Computed values

Calculations on the reaction Ru(acac)3(g) + 24 H2O(g) → Ru(s) + 15 CO2(g) + 69/2 H2(g) (acac: acetylacetonate) with ωB97M(2) with measured sublimation enthalpies (remark: the same calculation in ωB97M-V missed its lab check) yield a reaction enthalpy at 298 K of 10.04 eV.
With ωB97M-V with measured sublimation enthalpies, we obtain for the reaction Mo(PhMe)2(g) + 28 N2O(g) → Mo(s) + 14 CO2(g) + 8 H2(g) + 28 N2(g) (remark: this method missed its lab check) a reaction enthalpy at 298 K of -84.57 eV.
With CCSD(T) with measured sublimation enthalpies, we obtain for the reaction Rh(CH2CHCHCH2)Cp(g) + 2 HCHO(g) → Rh(s) + 9/2 C2H2(g) + 2 CO(g) + 3 H2(g) a reaction enthalpy at 298 K of 8.10 eV.
Calculations on the reaction IrCl(CO)3(g) → Ir(s) + 1/2 Cl2(g) + 3 CO(g) with ωB97M(2) with measured sublimation enthalpies (remark: the same calculation in ωB97M-V missed its lab check) yield a reaction enthalpy at 298 K of 2.80 eV.